When a vacancy of O next to interstitial H in rhombohedral LaAlO3 (space group R-3c) is calculated with r2SCAN (remark: the atom fills the vacancy), the pair binding energy for (V_O–H_i)• from V_O× + H_i• (isolated defects minus complex) is 3.83 eV.
We ran HSE06 on a complex of a substitutional As impurity and a substitutional As impurity in cubic diamond (C) and found that its pair binding energy for EF at the VBM (isolated defects minus complex) is -3.20 eV and its pair binding energy for EF at midgap (isolated defects minus complex) is -3.20 eV.
We ran PBE0 on a complex of a N monovacancy and N-site C in h-BN and found that its pair binding energy for (C_N–V_N)• from C_N× + V_N• (isolated defects minus complex) is 0.27 eV.
When an oxygen divacancy in theta-Al2O3 is calculated with HSE06 (remark: v_O–v_O(+4) is lower with its parts further apart; v_O–v_O(+4) may not be converged), the pair binding energy for (V_O–V_O)•••• from V_O•• + V_O•• (isolated defects minus complex) is -1.34 eV.